First-principles data

Within mBJ, gamma-Ge₃N₄ (-2.4% biaxial strain in the (110) plane) is found to have a calculated smallest direct gap of 3.468 eV.

Co2SbO6 (space group P-31m) was studied in r2SCAN-L, where its density of states within about 0.2 eV of the Fermi level equals 0.522 states/eV per atom, its spin polarisation near the Fermi level equals -85.16 % and its largest spin moment on one atom equals 0.290 μB.

Within optB88-vdW, C₆Br₄O₆Ru₂ (space group No. 12) is found to have a calculated band gap of 2.23 eV.

Co₂NiAl₃ (space group No. 123) was studied in DFT (PBEsol), where its energy of formation equals -0.64 eV/atom.

Within DFT-LDA, Co2Ir3NiAl6 (space group Pm) (remark: doubtful: it includes the strain energy of another functional's geometry) is found to have an energy of formation of -0.83 eV/atom.

Ca3NiO4 (space group R-3c) was studied in GAM, where its largest spin moment on one atom equals 1.264 μB.

Within DFT (r2SCAN), Ag₂Cu₃CoSn₂ (space group No. 6) is found to have a volume of 15.3 Å³/atom.

Mn6Bi2P (space group P-62m) (spins alternating (0001) planes) was studied in optB88-vdW (remark: doubtful: it includes the strain energy of another functional's geometry), where its energy relative to the ferromagnetic start equals 94.22 meV per Mn atom.

Mn4Pt2CuAg (space group C222) (+3% biaxial strain in the (001) plane) was studied in hybrid DFT (HSE06), where its density of states within about 0.2 eV of the Fermi level equals 0.292 states/eV per atom, its spin polarisation near the Fermi level equals -1.90 % and its largest spin moment on one atom equals 4.340 μB.

Sc₂MnTeO₈ (space group No. 65) (spins ferromagnetic) was studied in r2SCAN+rVV10, where its volume equals 11.2 Å³/atom.

Within DFT (PBEsol), FeCSi (space group C2/m) (remark: not the ground state) is found to have a density of 5.633 g/cm³, a mean distance to the nearest neighbour of 1.883 Å, a lattice constant a of 7.156 Å, a lattice constant b of 2.970 Å, a lattice constant c of 5.554 Å and a β of the conventional cell of 106.6 °.

MnCu₃Al₂ (space group No. 123) was studied in MACE-MPA-0 (machine-learned potential) (remark: not the ground state; without LO-TO splitting), where its top optical phonon equals 287 cm-1.

Within DFT (r2SCAN), Au₄InSb₃ (space group No. 65) (-0.75% biaxial strain in the (010) plane) is found to have a lattice constant a of 8.008 Å, a lattice constant b of 11.41 Å, a lattice constant c of 3.993 Å, a density of 11.54 g/cm³, a mean distance to the nearest neighbour of 2.827 Å and a shortest distance from Au to its first shell of neighbours of 2.826 Å.

Ba₂PtNiO₆ (space group No. 166) (on the lattice of Sr2PtNiO6) was studied in DFT (PBEsol), where its mean distance to the nearest neighbour equals 2.074 Å and its mean distance from the Ba site to its 9 nearest neighbours equals 2.724 Å.

Cu3Ag (space group Pmm2) was studied in SevenNet-l3i5 (machine-learned potential), where its lowest optical phonon at the zone centre (negative if imaginary) equals 81.13 cm⁻¹.

Within SevenNet-0 (machine-learned potential), PbMn₂SeTe₂ (space group No. 156) (remark: not the ground state) is found to have a volume of 33.6 Å³/atom.